formula, symmetry, system, functional, result
Cd2ZnTe3, "Cmc21, #36", -, PBE0@PBE, calculated E_g 2.3 eV
YGa2AlN4, "P2/m, #10", fixed YSc2AlN4 cell, PET-OMAD-S (machine-learned potential), bulk elastic modulus 123 GPa
Si2GeN4, "P1, #1", uniaxially strained by +0.5% along [010], PBEsol, frequency of the lowest Γ-point optical mode (negative values denote imaginary frequencies) 143.6 cm^-1; ⟨ε_∞⟩ 4.603; long-wavelength index of refraction (isotropic average) 2.146
rhombohedral Ba2BiTaO6, -, "(10-10) in-plane biaxial strain of +3%, no out-of-plane cell relaxation", CHGNet 0.3.0 (machine-learned potential), strain energy 19.93 meV atom⁻¹; mean in-plane normal stress in the tension-positive convention 6.540 GPa